amorphous HfO2 with 6.7 OH per nm², (dimethylamino)dimethyl(octyl)silane adsorbed, 2.39 nm² cell
functional: transition-state theory on r2SCAN+rVV10
remark: not checked against measurements; includes a rearrangement of the surface; one patch of a glass that a learned potential made
Arrhenius activation energy of molecular desorption (250 °C): 1.70 eV
log10 of the prefactor of molecular desorption in s⁻¹ (250 °C): 20.3
log10 of the rate constant of molecular desorption in s⁻¹ (150 °C): 0.0
log10 of the rate constant of molecular desorption in s⁻¹ (250 °C): 3.9
log10 of the rate constant of molecular desorption in s⁻¹ (350 °C): 6.5
log10 of the rate constant of molecular desorption in s⁻¹ (450 °C): 8.4